DFT results

(1 1 0)-oriented TiNb2CN2 surface (I4/mmm), 6.5 Å film by DFT (PBEsol) → surface formation energy 1.67 J m⁻²